Computed values

a NiPt(10-10) slab (space group R-3m) (slab thickness = 5.4 Å) was studied in DFT (LDA), where its surface energy equals 2.47 J/m2.
a HfWO4(100) slab (space group I-4m2) (slab thickness = 4.0 Å) was studied in vdW-DF-cx (remark: doubtful: it includes the strain energy of another functional's geometry), where its surface energy equals 1.13 J/m2.
Within PW91, a Sr2HfRuO6(100) slab (space group I4/m) (slab thickness = 8.4 Å) (remark: doubtful: it includes the strain energy of another functional's geometry) is found to have a surface energy of 1.32 J/m2.
Within DFT-PBEsol, a 211 MAX phase Zr2CAl(10-10) slab (slab thickness = 14.2 Å) is found to have a surface energy of 2.38 J/m2.
The (100) surface of HfO2 (space group Pca21) (7.9 Å film) was studied in MACE-MPA-0 (machine-learned potential), where its surface energy equals 1.04 J/m2.
Within DFT-PBEsol, a cubic GaSb(110) slab (slab thickness = 10.8 Å) is found to have a surface energy of 0.57 J/m2.
Within DFT-PBEsol, a PtPdTe4(001) slab (space group P21/c) (slab thickness = 13.3 Å) is found to have a surface energy of 0.41 J/m2.
Within MACE-MPA-0 (machine-learned potential), the (100) surface plane of argutite (GeO2) (slab thickness = 11.2 Å) is found to have a surface energy of 0.90 J/m2.
The (11-20) surface of WC-type MoN (space group P-6m2) (5.7 Å film) was studied in PET-OMat-S (machine-learned potential), where its surface energy equals 1.66 J/m2.
a NiFe(10-10) slab (space group R-3m) (slab thickness = 5.0 Å) was studied in SevenNet-0 (machine-learned potential), where its surface energy equals 2.24 J/m2.
a HfN(10-10) slab (space group P63/mmc) (slab thickness = 5.4 Å) was studied in DFT-PBEsol, where its surface energy equals 2.32 J/m2.
The (0001) surface of C40 NbSi2 (space group P6222) (10.9 Å film) was studied in r2SCAN+rVV10 (remark: doubtful: it includes the strain energy of another functional's geometry), where its surface energy equals 2.67 J/m2.